DFT results

formula & symmetry & case & theory & remark & result \\
\hline
DB_In (back bonds to 2 As + 1 O) near the HfO$_{2}$/InAs interface on the In-terminated (001) face of InAs & - & 0.3 Å into the InAs from interface 1, the upper cation-terminated (001) face of InAs against HfO2, total charge 0, reaction: In• + H2 → In-H + H & DFT-r2SCAN & one path at one site in one model; the released atom ends up bonded, not free; an end point may not be fully relaxed; the path dips below its end; not checked against measurements & energy of the final state relative to the neutral dangling bond alone and H2 in the gas 1.32 eV \\
reaction SiCl* + H* → HCl* + Si* on Co/Si-terminated CoSi(100) precovered with 16.2 Si per nm² & - & cell cross-section 1.17 nm^2 & harmonic transition-state theory on optB88-vdW//rev-vdW-DF2 & the same calculation in rev-vdW-DF2 missed its lab check on clean surfaces' barriers; the surface itself rearranges; the layer rearranges into a lower form than its reference; an adsorbed state may be short-lived; the barrier may be far too high, as the path may not begin at the reactant's lowest pose; the layer is metastable & log10 of the forward rate constant in s⁻¹ (200 °C, per site at unit coverages) -14.3; log10 of the forward rate constant in s⁻¹ (300 °C, per site at unit coverages) -9.5; log10 of the forward rate constant in s⁻¹ (400 °C, per site at unit coverages) -6.1 \\
isolated neutral Rb–Lu atom pair & - & zero of energy at infinitely separated atoms, lowest electronic state obtained & scalar-relativistic r2SCAN & not checked against measurements & interaction energy (1.4 Å apart) 44.53 eV; interaction energy (1.5 Å apart) 31.21 eV; interaction energy (1.6 Å apart) 22.13 eV; interaction energy (1.8 Å apart) 11.38 eV; interaction energy (2 Å apart) 5.995 eV; interaction energy (2.2 Å apart) 3.164 eV \\
Mo(CH$_{3}$NCH$_{2}$)* on the Mo/N-terminated β-Mo$_{2}$N(001) surface & - & - & rev-vdW-DF2 & this method missed its lab check & formation energy (against Mo(s), CH4(g), NH3(g) and H2(g)) 2.67 eV \\
gaseous Sc(SiH3)Cl2 & - & - & PBE0-D3(BJ) & - & dipole moment 0.67 D; HOMO energy -7.23 eV; computed HOMO-LUMO gap 4.11 eV; zero-point energy 67.0 kJ/mol; standard entropy at 298 K 384 J/(mol K); harmonic wavenumber of the strongest infrared band 836 cm-1 \\
benzene adsorbed on bare Cu(111) & - & adsorbed without dissociation, 1.14/nm² & r2SCAN+rVV10 & - & net Bader charge on the adsorbate 0.01 e; work function change on adsorption -0.96 eV \\
AlRh & Pm$\bar{3}$m, #221 & Al-on-Rh antisite & DFT-r2SCAN & - & relaxation volume (108-site supercell) 4.0 Å³; Bader charge of the antisite Al atom 0.96 e \\
Al$_{2}$O$_{3}$ with an amorphous structure & - & reaction Al-O + H2S → Al-SH + H-O of one molecule with one Al-O bond, one scissile bond of 1.88 Å chosen for a low-energy transition state and product, 5 O around the attacked Al, 3 Al around the leaving O at 94° and 131° to the scissile bond & PBE0-D3(BJ) on r2SCAN+rVV10 geometries & barely checked against measurements; a learned potential made the glass; other bonds change too; probably about 0.2 eV too low, to judge by coupled cluster on molecules; the search is unsure in glasses with a metal; the attacked bond doesn't fully break; a higher saddle may lie on the way & transition-state energy (relative to the free gas and the empty glass) 0.56 eV; activation barrier (from the molecule's lowest state beside the bond) 0.31 eV \\